Computed values

Task: estimate the RPBE on r2SCAN geometries result for V on Ta's site in Ta4N3 (I4/mmm) (vacancy-ordered rock-salt structure, the lowest of the inequivalent sites) (remark: not checked against measurements).
Answer: solution energy (against bulk V and bulk Ta) -0.10 eV